First-principles data

Task: estimate the DD-PBE0 on HSE06 geometries result for a defect pair of an O-on-N substitution and a B vacancy (O_N–V_B) in h-boron nitride (at the measured lattice, charge -1, spin 1/2, about C2v symmetry, nucleus: B with 3 N at 1.44 to 1.46 Å, 3.8 Å from the atom with the most spin, mean of 2 alike).
Answer: ¹¹B Fermi contact term A_iso 5.15 MHz, ¹¹B anisotropic hyperfine constant b (A∥ = a + 2b) 0.71 MHz, ¹¹B quadrupolar coupling constant CQ 3.70 MHz and atomic spin population (Voronoi partitioning) 0.003 electrons